Simulation summary

Task: estimate the LDA result for TiV2Mo9 intermetallic [Immm, orthorhombic] (remark: doubtful: it includes the strain energy of another functional's geometry).
Answer: formation energy from the elements -0.1 eV/atom